First-principles data

Within DD-r²SCAN, the (B_Si–C_N) defect complex in β-Si3N4 (P63/m) (on the N site with 3 Si neighbours at a mean 1.73 Å, net spin 1 μB at charge +1 and 0 μB at charge 0) is found to have an ε(0/+) − E_v of 1.86 eV and an E_c − ε(0/+) of 5.09 eV.
Within DFT-r2SCAN, interstitial O near the interface of SiO2 on 4H-SiC(1-100) (0.1 Å into the amorphous SiO2 from interface 2, bonded to 3 Si at charge +2, bonded to 2 Si at charge -2) (remark: one site in one model; its rebonding leaves an atom further out short of a bond; its depth differs with its charge; the same calculation in HSE06 missed its lab check) is found to have a spacing of the (q/q−1) and (q+1/q) charge transition levels, U_eff = ε(q/q−1) − ε(q+1/q), at q = -1 of -0.32 eV.
A Zn atom (bonded to 4 O; to 5 O without the defect; 3.95 Å from the defect) at an O vacancy holding one H (charge +1; as H on metal; the missing O was bonded to 1 Ga and 3 Zn; nearest metals Zn at 1.8 Å, Zn at 2.0 Å, Zn at 2.3 Å, Ga at 2.9 Å and Zn at 3.4 Å) in amorphous multicomponent oxide with In, Ga and Zn cations in a mole ratio of 2:1:3 was studied in LAK on r²SCAN geometries (remark: such values missed their lab check; a learned potential made the glass), where its ⁶⁷Zn quadrupole coupling constant (C_Q) equals 27.1 MHz.
The point defect Cu_In in tetragonal InAlP2 (P-4m2) was studied in DFT-HSE06 (remark: a further charge may be stable; this method missed its lab check), where its upper limit of the stable charge-state range equals 0.00 e and its lowest charge state that is stable equals -2 e.
Within rev-vdW-DF2, the decomposition of (CH3)3CN* to CH3C(CH2)(CH3)N* + H* over silicon-terminated tetragonal MoSi2(112) with preadsorbed nitrogen (7.3 atoms/nm²) (1.24 nm² cell) (remark: the layer has a lower arrangement that the search missed; the surface itself rearranges; may include a further rebuilding of the surface) is found to have a zero-point energy correction to the forward activation energy of -0.16 eV.
Within r²SCAN+rVV10, the reaction MoCl4* → MoCl3* + Cl* (further dissociation; following MoCl5 → MoCl4* + Cl*; the grafted Mo is bonded to four Ta of the surface) on clean Ta(110) (1.23 nm² cell) (remark: not checked against measurements; a lower path may exist; other bonds change too; the starting surface has a lower form) is found to have a reverse activation barrier E_a(rev) of 0.43 eV.
An H atom (neighbours Ga at 1.62 Å (which has 3 O), Ga at 2.10 Å (4 O); nearest O at 2.53 and 2.68 Å) at an O vacancy holding one H (charge +1; as H on metal; the missing O was bonded to 2 Ga and 2 Zn; nearest metals Ga at 1.8 Å, Ga at 2.1 Å, Zn at 2.4 Å, Zn at 2.4 Å and Zn at 3.5 Å) in amorphous Ga-Zn oxide (Ga:Zn = 1:1) was studied in DFT-r2SCAN (remark: such values missed their lab check, which had only other elements; a learned potential made the glass), where its NQCC C_Q for ²H equals 0.074 MHz and its quadrupole asymmetry parameter η equals 0.03.
an extra Ar atom in amorphous Ta2N (in one cell, at the highest saddle of the easiest endless path, with nearby atoms Ta 2.42, Ta 2.44, Ta 2.51, N 2.58, N 2.59, N 2.61, Ta 2.72, Ta 3.01, Ta 3.01 Å away, without zero-point energy) was studied in PBEsol on rescaled r²SCAN geometries (remark: not checked against measurements; a most stable site has a host atom moved to another place, and a lower one may have been missed; for H in metallic glasses such barriers are mostly above the measured ones; a learned potential made the glass), where its E_a for diffusion equals 4.75 eV.
Within rev-vdW-DF2, the reaction Si3H8* → SiH3SiH2SiH2* + H* on Si-terminated Mo3Si(110) precovered with 3.0 CO per nm² (1.35 nm² cell) (remark: this method missed its lab check on clean surfaces' barriers) is found to have an activation barrier for the back reaction starting from separately adsorbed products of 0.22 eV, a transition-state energy referenced to the vapor-phase reactant of -1.95 eV and a transition-state destabilization relative to the clean surface, both energies referenced to the gas (positive = less stable) of 0.04 eV.
An O atom (bonded to 1 In and 3 Ga; 3.34 Å from the defect) at an O vacancy (charge +2; the missing O was bonded to 3 In; nearest metals In at 1.8 Å, In at 2.1 Å, In at 2.5 Å, In at 3.3 Å and Ga at 3.3 Å) in a-InGaO (In:Ga = 2:1) was studied in DFT-r2SCAN (remark: not checked against measurements; a learned potential made the glass; includes a lasting rearrangement of the glass; without the cell's charged background, about 0.2 eV higher per unit of positive charge; with the core hole its sign may differ), where its initial-state ΔBE(O 1s) vs. the O mean in the defect-free film equals 1.01 eV and its defect-induced initial-state shift in the O 1s binding energy of the same atom equals -0.18 eV.
the aqueous conversion of [Zr(C4H3O6)(OH)2(H2O)2]⁻ (distorted pentagonal bipyramidal, singlet, ligand bound by 1 alcohol O, 1 alcohol OH and 1 carboxyl O, protonated at coordinated alcohol O) to [Zr(C4H4O6)(OH)3(H2O)2]⁻ (octahedral, singlet, ligand bound by 1 carboxyl O, protonated at alcohol O ×2) (balanced by liquid water; ligand, in any protonation state: L-tartrate) was studied in r²SCAN-D4/SMD//B3LYP-D4 with no outer waters (remark: not checked against measurements), where its ΔG⦵ at 25 °C equals -1.0 kJ mol⁻¹.
a freestanding Hf0.5Zr0.5O2 membrane with (001) faces and 6 cation layers, derived from the monoclinic P21/c polymorph (Hf and Zr in alternate planes, 2×1 cell, bare, doped with 1 Ta for Hf and 1 N for O per 53 Å² cell, dopants in the outermost cation layer at the face with the lower vacuum level before doping) was studied in LDA on r²SCAN+rVV10 geometries (remark: not checked against measurements), where its solution energy, taking up monoclinic TaON and giving off monoclinic HfO2 equals -0.074 eV per Ta and its vacuum-level shift on doping at the face where the level was initially higher minus that at the face where it was initially lower equals 0.36 eV.
Within DFT-PBEsol, a single Pt adatom at a B step (with a triangular microfacet) of Ir(111) (remark: the same calculation in r2SCAN+rVV10 missed its lab check on barriers) is found to have an energy barrier for adatom hops across the upper terrace of 0.301 eV, an activation energy for adatom hopping along the foot of the step of 0.945 eV, a step-descent barrier by hopping, from the upper step edge of 0.447 eV, a ΔE_ES for the hopping mechanism, E_TS(descent) − E_TS(terrace) of -0.070 eV, an exchange barrier for interlayer transport down the step, measured from the upper-edge site of 1.020 eV and a Schwoebel barrier for exchange at the step edge (descent saddle less terrace saddle) of 0.504 eV.
Within HSE06 on r²SCAN geometries, a Ga atom (with a share of the trapped electrons; neighbours O at 1.91, 1.98 and 1.99 Å; nearest metal Zn at 2.44 Å; 1.62 Å from the defect) at an O vacancy holding one H (charge -1; as H on metal; the missing O was bonded to 1 Ga and 3 Zn; nearest metals Ga at 1.6 Å, Zn at 1.8 Å, Zn at 2.1 Å, Zn at 2.7 Å and Ga at 3.2 Å) in a-GaZnO (Ga:Zn = 1:5) (remark: such values missed their lab check; a learned potential made the glass; metals trap two of the electrons, and in HSE06 such forms are almost never as stable as charge +1) is found to have a gallium-71 quadrupolar coupling C_Q of -28.9 MHz and a quadrupole asymmetry parameter η of 0.68.
Within r²SCAN+rVV10 with HSE06 band edges, the point defect Se_Te in rhombohedral Sb2Te3 (on the 3a site with 6 Sb neighbours at a mean 3.17 Å) (remark: this method missed its lab check) is found to have an only stable charge state of 0.00 e.
Within DFT-r2SCAN, an O atom (bonded to 1 In, 1 Ga and 1 Zn; 3.91 Å from the defect) at interstitial H (charge -1; as H on metal; nearest metals In at 1.7 Å, Ga at 1.8 Å, Ga at 2.5 Å, Zn at 3.1 Å and Ga at 3.4 Å) in amorphous multicomponent oxide with In, Ga and Zn cations in a mole ratio of 1:2:1 (remark: such values missed their lab check; a learned potential made the glass; usually not the lowest form at this charge; includes a lasting rearrangement of the glass) is found to have an oxygen-17 quadrupolar coupling C_Q of 5.90 MHz and a quadrupole asymmetry parameter η of 0.09.
The reaction Ge-O-H* + ZnEt2 → Ge-O-ZnEt* + C2H6 (next cycle's ligand exchange; following O-H* + GeCl4 → O-GeCl3* + HCl and then O-GeCl3* + H2O → O-GeCl2(OH)* + HCl and then O-GeCl2(OH)* + H2O → O-GeCl(OH)2* + HCl and then O-GeCl(OH)2* + H2O → O-Ge(OH)3* + HCl; the grafted Ge is bonded to one O of the surface) on (101)-oriented alpha-cristobalite SiO2 with a silanol number of 4.9 OH/nm2 (all single silanols) (1.63 nm² cell) was studied in r²SCAN+rVV10 (remark: other bonds change too), where its top of the slab's occupied states referenced to vacuum after the step once any gaseous product has left equals -6.50 eV, its lowest unoccupied energy level of the product slab with respect to vacuum, without any gaseous by-product equals -1.86 eV and its outward dipole of the supercell after the reaction and removal of any gaseous by-product, minus that of the pre-reaction surface equals 0.06 e Å.
Within DFT-PBEsol, F diffusion along the Σ11 (113)[1-10] symmetric tilt grain boundary in bcc Mo (remark: the same calculation in r2SCAN missed its lab check) is found to have an excess energy of F on a substitutional site over the most favorable F configuration there of 0.67 eV and an E(F_i) − E(most stable F state there) of 0.00 eV.
solid La(C11H20NO2)3 (C11H20NO2 has SMILES COCCN=C(C)C=C([O-])C(C)(C)C) (molecular crystal, space group P21/c, 4 formula units per primitive cell, hypothetical packing copied from the Gd analogue) was studied in rev-vdW-DF2 (remark: this method missed its lab check on differences between like compounds; this functional's sublimation energies depend on the pseudopotentials), where its sublimation energy at 0 K without ZPE equals 170.4 kJ mol⁻¹, its enthalpy of sublimation at 298 K, estimated as the static sublimation energy minus 2RT equals 165.4 kJ mol⁻¹, its ΔE (crystal → unrelaxed gas-phase molecules) equals 192.1 kJ mol⁻¹ and its molecular relaxation energy (gas-phase minimum minus isolated molecule at its crystal geometry) equals -21.7 kJ mol⁻¹.
Within PBEsol on rescaled r²SCAN geometries, a free-standing (111) slab, 0.38 nm thick, of cubic TaN (Fm-3m) (3 atomic layers, both faces Ta-terminated, 300 K, current along [1-21]) (remark: not checked against measurements) is found to have a ballistic-limit G/W (chemical potential shift Δμ = -0.2 eV) of 5.38 G₀/nm, a ballistic-limit G/W (chemical potential shift Δμ = -0.1 eV) of 5.18 G₀/nm, a ballistic-limit G/W (chemical potential shift Δμ = +0.1 eV) of 5.58 G₀/nm and a ballistic-limit G/W (chemical potential shift Δμ = +0.2 eV) of 5.77 G₀/nm.
Within DFT-HSE06, the (Vac_Hf–H_i) defect complex in monoclinic HfO2 (net spin 0 μB at charge +1 and 1 μB at charge 0, in a metastable form at charge 0) (remark: a lower electronic state was found; the carrier changes its orbital on the way; one vibration describes it poorly; from an extrapolated curve; such barriers missed their lab check, and real ones can be far lower) is found to have a classical electron trapping barrier from configuration-coordinate potential energy curves, defect charge +1 before capture of 0.01 eV.
Within G0W0@ωB97X-D3(BJ)//ωB97X-D3(BJ), gaseous SiEt2Cl2 (name: dichlorodiethylsilane) is found to have an IE of occupied level 13, numbered from the top with degenerate levels merged of 17.0 eV.
Within HISS, interstitial H in amorphous In-Mg-Zn oxide (In:Mg:Zn = 3:1:2) (remark: a learned potential made the glass; not checked against measurements; in r2SCAN it would probably ionise first at some sites) is found to have a SD over sites of the lowest one-hop barrier, H moving among the metal atoms, q = -1 of 0.42 eV.
[Ti(H2PO4)(OH)(H2O)4]+ in aqueous media (octahedral, doublet, ligand bound by 1 phosphoryl O, protonated at phosphoryl O ×2; ligand, in any protonation state: phosphate) was studied in B3LYP-D4/C-PCM with no outer waters, where its bond distance between Ti and the ligand's phosphoryl O equals 2.051 Å, its Ti–O_OH distance equals 1.831 Å, its shortest bond distance between titanium and an aqua ligand equals 2.108 Å and its longest Ti–OH2 bond length equals 2.202 Å.
An O atom (bonded to 2 Ga and 1 Zn; 2.18 Å from the defect) at interstitial H (charge -1; as a hydroxyl; nearest metals Ga at 2.4 Å, Zn at 2.5 Å, Zn at 2.7 Å, Ga at 3.2 Å and Ga at 3.2 Å) in amorphous Ga-Zn oxide (Ga:Zn = 2:1) was studied in HSE06 on r²SCAN geometries (remark: such values missed their lab check; a learned potential made the glass; metals trap two of the electrons), where its oxygen-17 quadrupolar coupling C_Q equals 4.33 MHz.
Within optB86b-vdW, a bilayer of MoSiGeN4 (N-Ge-N-Mo-N-Si-N from the bottom) on MoSiGeN4 (N-Si-N-Mo-N-Ge-N from the bottom) in AbBcBbA CbBaBbC stacking (sites lettered from the bottom, anions in capitals) (remark: not checked against measurements) is found to have a VBM relative to the vacuum level above of -5.271 eV and a conduction-band minimum (CBM) measured from the upper-surface vacuum level of -4.014 eV.
polar orthorhombic (Pca21) ZrO2 with Zn on 6.25% of the cation sites and Mo on 6.25% of the cation sites (stress-free, one quasi-random Zr28Zn2Mo2O64 cell, uniform polarization reversal with the polar and spacer layers swapping roles) was studied in DFT-r2SCAN (remark: the same calculation in r2SCAN+rVV10 missed its lab check; real films switch at far lower fields), where its forward-switching intrinsic E_c, from the steepest gradient of the energy–polarization path equals 4.1 MV/cm and its E_c (intrinsic, max. path slope, backward) equals 5.1 MV/cm.
Within harmonic transition-state theory on RPBE//rev-vdW-DF2, SiF2CH3* → SiFCH3* + F* on the Si-terminated Mo5Si3(110) surface is found to have a lg(k_fwd/s⁻¹) at 200 °C of 8.3, a lg(k_fwd/s⁻¹) at 300 °C of 9.0, a lg(k_fwd/s⁻¹) at 400 °C of 9.6 and a base-10 logarithm of the per-site reverse rate constant in s⁻¹ at 300 °C and unit coverages of 8.6.
gaseous RuOBr4 (name: tetrabromooxoruthenium) was studied in binary-encounter-Bethe (BEB) theory on G0W0 levels//ωB97X-D3(BJ) (remark: not checked against measurements), where its electron-impact TICS at 10 eV equals 0.0643 Å², its electron-impact TICS at 12 eV equals 1.43 Å², its electron-impact TICS at 15 eV equals 5.09 Å², its electron-impact TICS at 20 eV equals 10.8 Å², its electron-impact TICS at 30 eV equals 17.9 Å² and its electron-impact TICS at 50 eV equals 22.9 Å².
an O vacancy near the SiO2/Si0.75Ge0.25(110) interface, with Si0.75Ge0.25 strained to Si (5.1 Å into the amorphous SiO2 from interface 1, at a site bonded to 2 Si, Fermi level at the VBM of Si0.75Ge0.25, against O2 molecules) was studied in DFT-HSE06 (remark: one site in one model; the carrier is trapped on other atoms nearby; its rebonding leaves an atom further out short of a bond; the defect moves or rebonds away from this site; not checked against measurements), where its formation energy, charge state +1 equals 6.67 eV.
The (Ge_C–N_C) defect complex in cubic diamond (C) (charge 0, spin 1/2, about Cs symmetry, nucleus: C with 4 C at 1.53 to 1.55 Å, 2.35 Å from the atom with the most spin) was studied in r²SCAN on HSE06 geometries, where its Voronoi spin population of the atom equals 0.019 electrons.
The point defect Tc_Si in 4H-SiC (4H polytype, charge +1, spin 1, on the quasi-cubic site of Si, about C3v symmetry, nucleus: Si with 4 C at 1.87 to 1.91 Å, 3.09 Å from the atom with the most spin, mean of 3 alike) was studied in DD-PBE0 on HSE06 geometries, where its Voronoi spin population of the atom equals 0.020 electrons.